{"compound": "Ni4GeSi3", "space_group": "Pmn21", "system": "(100) surface, 8.3 Å film", "method": "LDA", "workfunction [eV]": 4.82}
{"compound": "orthorhombic Mg2Rh", "space_group": "Cmcm", "system": "(110) facet, 12.4 Å film", "method": "HISS", "workfunction [eV]": 3.16}
{"compound": "FeRh2Ge", "system": "(100) slab, about 8 Å thick (on the ordered crystal's own axes), with Mn for the outermost Fe", "method": "HSE12", "workfunction [eV]": 4.39}
{"compound": "C14 Be2Re", "system": "(10-10) facet, 3.8 Å film", "method": "HSE06", "workfunction [eV]": 4.70}
{"compound": "Be2Ru", "space_group": "P63/mmc", "system": "(10-10) surface, 7.5 Å film", "method": "r²SCAN", "workfunction [eV]": 4.58}
{"compound": "ZrCoSi3", "space_group": "Cmmm", "system": "(100) surface, 3.8 Å film", "method": "PBEsol", "workfunction [eV]": 4.65}
{"compound": "MgRh2", "system": "(10-10) slab, about 13 Å thick", "method": "HSE06", "workfunction [eV]": 3.92}
{"compound": "monoclinic PtTa2S4Se2", "space_group": "C2/m", "system": "2D sheet, 2 layers", "method": "r²SCAN+SOC", "workfunction [eV]": 5.25}
{"compound": "ordered Hf0.5Ti0.5C", "system": "(100) slab, about 10 Å thick ({110} on the underlying cubic axes), with Nb for the outermost Ti", "method": "HISS", "workfunction [eV]": 3.76}
{"compound": "RbCuF3", "space_group": "I4/mcm", "system": "(100) surface, 8.8 Å film", "method": "HISS", "workfunction [eV]": 6.47}
{"compound": "trigonal Hf4In2BN", "space_group": "P-3m1", "system": "(10-10) facet, 8.6 Å film", "method": "PBEsol", "workfunction [eV]": 3.87}
{"compound": "tetragonal PdNi4Cu4", "space_group": "I4/mmm", "system": "(001) facet, 7.1 Å film", "method": "r²SCAN", "workfunction [eV]": 4.66}